DFT results

Compound & Space group & Case & Functional & Remark & Result & experimental value \\
\hline
AuPd(11-20) & No. 187 & 5.6 Å thick layer & DFT (PBEsol) & doubtful & density of states within about 0.2 eV of the Fermi energy 0.967 states/eV per atom & - \\
PtAs2 & P-3m1 & - & DFT (PBE) & - & density of states within about 0.2 eV of the Fermi energy 0.459 states/eV per atom; Fermi-surface average of v_F 9.805 10⁵ m/s & - \\
Pd2SiGe & Pmc21 & (010) surface, 12.3 Å film & DFT (PBE) & - & density of states within about 0.2 eV of the Fermi energy 0.431 states/eV per atom & - \\
Cr2PAs(100) & No. 31 & 7.8 Å thick layer & PW91 & doubtful & density of states within about 0.2 eV of the Fermi energy 1.108 states/eV per atom & - \\
B2 PdAl & No. 221 & - & DFT (PBE) & - & density of states within about 0.2 eV of the Fermi energy 0.314 states/eV per atom & - \\
face-centered cubic Zn & - & - & DFT (PBE) & - & density of states within about 0.2 eV of the Fermi energy 0.314 states/eV per atom & - \\
Mo2WNb2(010) & No. 42 & 9.1 Å thick layer & DFT (PBEsol) & - & density of states within about 0.2 eV of the Fermi energy 0.886 states/eV per atom & - \\
AlB2-type MgB2(11-20) & No. 191 & 6.2 Å thick layer & PBE+D3(BJ) & - & density of states within about 0.2 eV of the Fermi energy 0.308 states/eV per atom & - \\
NbSSe & No. 160 & two-dimensional crystal, 1L nanosheet & WC & - & density of states within about 0.2 eV of the Fermi energy 0.903 states/eV per atom & - \\
MoFeGa & I4mm & - & DFT-LDA & doubtful & density of states within about 0.2 eV of the Fermi energy 0.730 states/eV per atom; Fermi-surface average of v_F 3.017 10⁵ m/s & - \\
WPb2 & P6222 & - & DFT-LDA & - & density of states within about 0.2 eV of the Fermi energy 0.732 states/eV per atom & - \\
MoP2 & No. 36 & - & DFT (PBEsol) & - & density of states within about 0.2 eV of the Fermi energy 0.174 states/eV per atom & - \\
PtHfGe2(100) & No. 31 & 7.6 Å thick layer & optB86b-vdW & - & density of states within about 0.2 eV of the Fermi energy 0.563 states/eV per atom & - \\
oP10-FeB4 & - & - & DFT (r2SCAN) & - & density of states within about 0.2 eV of the Fermi energy 0.319 states/eV per atom & - \\
TiNbO4 & Cmmm & (010) surface, 13.5 Å film & DFT (PBEsol) & - & density of states within about 0.2 eV of the Fermi energy 0.570 states/eV per atom & - \\
MnP-type PtSi(100) & - & 8.5 Å thick layer & RPBE & - & density of states within about 0.2 eV of the Fermi energy 0.351 states/eV per atom & - \\
CuNi(100) & No. 12 & 12.1 Å thick layer & DFT (PBEsol) & - & density of states within about 0.2 eV of the Fermi energy 1.135 states/eV per atom; spin polarization near E_F -58.79 %; largest local magnetic moment (spin contribution) 0.430 Bohr magnetons & - \\
CoIrSi2 & - & (001)-oriented film, thickness of about 9 Å, with substitution of the outermost Ir by Pt & DFT (PBEsol) & - & density of states within about 0.2 eV of the Fermi energy 0.432 states/eV per atom & - \\
TiNb2CN2 & I4mm & (110) surface, 4.4 Å film & DFT (PBE) & - & density of states within about 0.2 eV of the Fermi energy 0.581 states/eV per atom & - \\
Co6Ir(10-11) & No. 148 & 8.3 Å thick layer & DFT (PBEsol) & - & density of states within about 0.2 eV of the Fermi energy 1.344 states/eV per atom; spin polarization near E_F -43.54 %; largest local magnetic moment (spin contribution) 1.951 Bohr magnetons & - \\
NbC & No. 216 & - & WC & - & density of states within about 0.2 eV of the Fermi energy 0.493 states/eV per atom; Fermi-surface average of v_F 5.389 10⁵ m/s & - \\
AlGaTi2(110) & No. 47 & 9.3 Å thick layer & DFT (PBE) & - & density of states within about 0.2 eV of the Fermi energy 1.134 states/eV per atom & - \\
FeLaSi & No. 129 & - & DFT (r2SCAN) & - & density of states within about 0.2 eV of the Fermi energy 0.884 states/eV per atom & - \\
FeNiB2 & Pmn21 & (010) surface, 15.6 Å film & DFT (PBEsol) & doubtful & density of states within about 0.2 eV of the Fermi energy 0.643 states/eV per atom & - \\
PdCo(100) & No. 59 & 7.9 Å thick layer & DFT (r2SCAN) & - & density of states within about 0.2 eV of the Fermi energy 0.856 states/eV per atom; spin polarization near E_F -68.45 %; largest local magnetic moment (spin contribution) 2.222 Bohr magnetons & - \\
NiPdSi2(100) & No. 31 & 10.1 Å thick layer & r²SCAN+rVV10 & - & density of states within about 0.2 eV of the Fermi energy 0.363 states/eV per atom & - \\
L10 NiFe & P4/mmm & - & DFT (r2SCAN) & - & density of states within about 0.2 eV of the Fermi energy 0.552 states/eV per atom; Fermi-surface average of v_F 5.511 10⁵ m/s; spin polarization near E_F -52.04 %; largest local magnetic moment (spin contribution) 2.881 Bohr magnetons & Fe0.5Ni0.5 (alloy, Fm-3m): ordered moment 2.54 μB (single crystal, for Fe, 300 K, disordered, neutron scattering) \\
tetragonal PdF2(100) & - & 9.6 Å thick layer & DFT (PBEsol) & - & density of states within about 0.2 eV of the Fermi energy 0.767 states/eV per atom & - \\
Ag2Au3 & No. 71 & - & DFT (PBEsol) & - & density of states within about 0.2 eV of the Fermi energy 0.247 states/eV per atom & - \\
InAg3(10-10) & No. 164 & 10.4 Å thick layer & rev-vdW-DF2 & - & density of states within about 0.2 eV of the Fermi energy 0.309 states/eV per atom & - \\
EuB6(110) & No. 221 & 14.6 Å thick layer & DFT (PBEsol) & doubtful & density of states within about 0.2 eV of the Fermi energy 0.466 states/eV per atom; spin polarization near E_F 71.48 % & - \\
NbTa2C3(10-10) & No. 164 & 5.4 Å thick layer & DFT (PBE) & - & density of states within about 0.2 eV of the Fermi energy 0.348 states/eV per atom & - \\